DFT results

Task: estimate the LDA result for GaBiSe2Te in P3m1 (+1.6% (0001) biaxial strain, out-of-plane dimension fixed).
Answer: density of states within about 0.2 eV of the Fermi level 0.104 states/eV per atom, energy relative to the unstrained cell 4.268 meV/atom and mean in-plane stress, positive in tension 1.712 GPa